| Crystal | Case | Functional | Remark | Initial-state part of the F 1s shift (relative to F bonded to S in gaseous SF6) [eV] |
|---|---|---|---|---|
| bare (0001)-oriented slab of hexagonal La2O3 | F atom (in F4S; bonded to S; F-S 1.58 Å) of reacted SF6 (split into F4S (on La) and 2 × F (on La)), surface coverage 0.83 nm⁻² | r2SCAN ΔSCF on r2SCAN+rVV10 geometries | not checked against measurements; other products may be lower | -0.26 |